{"formula": "quartz (SiO2)", "sg": "P3221", "case": "substitutional phosphorus on the silicon site adjacent to hydrogen in an interstitial position (P_Si–H_i), net spin 0 μB at charge +2 and 1 μB at charge +1", "xc": "hybrid DFT (HSE06)", "remark": "it has rearranged away from the named sites; one charge is never the lowest (negative U); the pair isn't bound at some charges; the carrier changes its orbital on the way; one vibration describes it poorly; from an extrapolated curve; such barriers missed their lab check, and real ones can be far lower", "Marcus capture barrier (electron capture at charge +2) [eV]": 0.03, "Marcus capture barrier (hole capture at charge +1) [eV]": 0.04}
{"formula": "surface step Co(CO)4(ads) → Co(CO)3(ads) + CO(ads) on Al/Co-terminated CoAl(110) with a preadsorbed H coverage of 4.4 nm⁻²", "case": "0.91 nm² cell", "xc": "RPBE//rev-vdW-DF2", "energy of the transition state relative to the gas-phase reactant [eV]": -2.26}
{"formula": "m-HfO2", "case": "substitutional carbon on the oxygen site adjacent to substitutional yttrium on the hafnium site (C_O–Y_Hf), charge 0, spin 1/2, on the O site with 3 Hf at a mean 2.08 Å, about C1 symmetry, nucleus: O with 1 C at 1.47 Å and 3 Hf at 2.22 Å, 1.47 Å from the atom with the most spin", "xc": "r²SCAN on HSE06 geometries", "remark": "in a test radical the isotropic part was over 25% off the all-electron value", "isotropic ¹⁷O hyperfine coupling a [MHz]": -20.2, "axial ¹⁷O hyperfine coupling b (A∥ = a + 2b) [MHz]": -10.5}
{"formula": "HCOOH* → CHOH* + O* on Mo(110) precovered with 2.7 CH2CHCH2/nm²", "case": "1.12 nm² cell", "xc": "harmonic transition-state theory on r²SCAN+rVV10//rev-vdW-DF2", "remark": "the same calculation in rev-vdW-DF2 missed its lab check on clean surfaces' barriers; an adsorbed state may be short-lived", "log10 of the backward rate constant in s⁻¹ (300 °C, per site at unit coverages)": -3.0}
{"formula": "amorphous InGaZnO4 with 6.9 OH/nm²", "case": "band of the Al-O stretch of O bonded to Al, C and Ga (mixed with the skeletal bend at O bonded to Al, C and Ga; one mode per cell) at the reacting site after the step O-AlMe(OiPr)* + H2O → O-Al(OH)(OiPr)* + CH4 (earlier: AlMe2(OiPr) monomer binds at O-H and loses Me as CH4), 1.2 nm² cell", "xc": "DFT (PBEsol)", "remark": "such values missed their lab check in r2SCAN+rVV10; one small patch, and a learned potential made the glass; the product may have lower forms", "harmonic wavenumber [cm-1]": 647}
{"formula": "cluster of 5 tin atoms on the tungsten (110) surface with half a monolayer of oxygen ordered (2×1) in threefold hollow sites", "case": "lowest form found, unreacted with the surface", "xc": "RPBE", "remark": "the same calculation in r2SCAN+rVV10 missed its lab check; the flat form isn't level", "binding energy per atom against isolated adatoms (positive if bound) [eV]": -0.11, "binding energy per atom against free atoms (positive if bound) [eV]": 2.71, "energy to split into adsorbed clusters of 3 and 2 atoms [eV]": -0.45}
{"formula": "amorphous In-Ga-Zn oxide (In:Ga:Zn = 1:4:1)", "case": "H atom (of a hydroxyl; nearest O at 0.990 and 1.65 Å; its O has Ga at 1.97 Å (which has 5 O), Ga at 2.08 Å (5 O), Ga at 2.11 Å (5 O)) at interstitial H (charge -1; as a hydroxyl; nearest metals Ga at 2.3 Å, Ga at 2.5 Å, Ga at 2.5 Å, Ga at 2.6 Å and Ga at 2.7 Å)", "xc": "LAK on r²SCAN geometries", "remark": "such values missed their lab check, which had only other elements; a learned potential made the glass; it may ionize in a larger cell; metals trap two of the electrons, and in HSE06 such forms are almost never as stable as charge +1", "quadrupole coupling C_Q of ²H [MHz]": 0.204, "field-gradient asymmetry η": 0.09}
{"formula": "non-crystalline Al2O3 layer over a non-crystalline InGa3Zn2O8 underlayer", "case": "O atom (bonded to 3 Al at 1.77 to 1.87 Å; 2.4 Å from the defect's centre; 5.3 Å into the amorphous Al2O3 from the other interface) at an O vacancy (charge 0; 5.2 Å into the amorphous Al2O3 from the interface) in a stack", "xc": "PBEsol ΔSCF on HSE06 geometries", "remark": "atoms' shifts narrowly missed their lab check; one small model of the interface", "core-level O 1s binding-energy shift (relative to the same atom without the defect) [eV]": -0.02, "initial-state part of the O 1s shift (relative to the same atom without the defect) [eV]": 0.35, "final-state (screening) part of the O 1s shift (relative to the same atom without the defect) [eV]": -0.37}
{"formula": "aqueous-phase Si–N bond scission by HF + H3O⁺ in the SiBN model cluster SiF3-NHBH2", "case": "3 further explicit waters, etchant at 1 mol/L, its parts already together, associative path", "xc": "ωB97M-V/SMD//B3LYP-D4", "remark": "this method missed its lab check", "Gibbs energy of the reactant complex relative to the separated reactants (25 °C) [kJ/mol]": 27.6, "Gibbs energy of the first transition state relative to the separated reactants (Si-F forms and H transfer, 25 °C) [kJ/mol]": 39.2, "Gibbs energy of the first intermediate relative to the separated reactants (adduct, 25 °C) [kJ/mol]": 29.8, "Gibbs energy of the second transition state relative to the separated reactants (H transfer, 25 °C) [kJ/mol]": 56.7, "Gibbs energy of the second intermediate relative to the separated reactants (adduct, 25 °C) [kJ/mol]": 12.0, "Gibbs energy of the product complex relative to the separated reactants (25 °C) [kJ/mol]": -28.8}
{"formula": "a Ga vacancy near the interface of pseudomorphic Al0.5Ga0.5N on GaN(0001)", "case": "3.6 Å into the GaN from interface 1, the Ga face, (0001), of GaN against Al0.5Ga0.5N, at a site bonded to 4 N", "xc": "hybrid DFT (HSE06)", "remark": "one site in one model; this method missed its lab check", "effective correlation energy U (charge -1) [eV]": 0.43, "effective correlation energy U (charge -2) [eV]": 0.40}
{"formula": "NbI5/Si-terminated NbSi2(10-12) with an I precoverage of 5.2 nm⁻²", "case": "1.53 nm² cell", "xc": "r²SCAN+rVV10//rev-vdW-DF2", "remark": "the same calculation in rev-vdW-DF2 missed its lab check on clean surfaces; it may split as it lands; an adsorbed state may be short-lived; it binds differently on the clean surface", "change in adsorption energy from the clean surface (positive if weaker) [eV]": 2.37}
{"formula": "Si", "sg": "P63/mmc", "case": "hexagonal-diamond structure, in tension along [2-1-10], other stresses relaxed", "xc": "DFT (r2SCAN)", "transverse strain (along [0001], at 15% tensile strain) [%]": -1.9, "transverse strain (along [0001], at 17.5% tensile strain) [%]": -2.3, "transverse strain (along [0001], at 20% tensile strain) [%]": -2.7, "transverse strain (along [0001], at 22.5% tensile strain) [%]": -3.3, "transverse strain (along [0001], at 25% tensile strain) [%]": -3.9, "transverse strain (along [0001], at 25.6% tensile strain) [%]": -4.0}
{"formula": "short-circuited W(110)/ZrO2(001)/W(110) capacitor with a polar Pca2_1 film", "case": "8 cation planes thick, bcc W strained to fit the film, abrupt single-domain model, polarization counted from cubic fluorite, with 1/2 O added for each outermost cation at its top interface, at the top electrode", "xc": "PBEsol with a finer k-mesh on r²SCAN+rVV10 geometries", "remark": "the same calculation in r2SCAN+rVV10 missed its lab check; includes any change in the interface's bonding", "change in the electron barrier on polarization switching (pointing away from the electrode minus toward it) [eV]": 0.21}
{"formula": "decomposition of Ni(PF3)4* to Ni(PF3)3* + PF3* on PF3-covered Ni/Si-terminated NiSi(111) at 1.9 PF3/nm²", "case": "1.54 nm² cell", "xc": "harmonic transition-state theory on rev-vdW-DF2", "remark": "this method missed its lab check on clean surfaces' barriers; may be too fast, as any rise to the separated fragments isn't counted", "log10 of the forward rate constant in s⁻¹ (200 °C)": 0.6, "log10 of the forward rate constant in s⁻¹ (300 °C)": 2.5, "log10 of the forward rate constant in s⁻¹ (400 °C)": 3.8, "log10 of the reaction probability per collision from the gas (300 °C, if the layer doesn't block it)": -9.2}
{"formula": "one HF molecule on free-standing graphene with an N_4V_2 defect (a divacancy whose 4 rim atoms are N)", "xc": "transition-state theory on RPBE-D3(0) on r²SCAN+rVV10 geometries", "remark": "not checked against measurements; rough, by a factor of ten or more; no tunnelling", "log10 of the rate of crossing the barrier through the sheet in s⁻¹ (per opening, from the gas at 1 bar, 25 °C)": -48.4, "log10 of the rate of crossing the barrier through the sheet in s⁻¹ (per opening, from the gas at 1 bar, 400 °C)": -19.0}
{"formula": "gas-phase dissociative electron attachment e⁻ + WCl5(OtBu) → WCl4(OtBu)⁻ + Cl", "xc": "ωB97M-V//ωB97X-D3(BJ)", "remark": "not checked against measurements; far from the other functionals", "thermochemical threshold energy at 0 K [eV]": -0.74}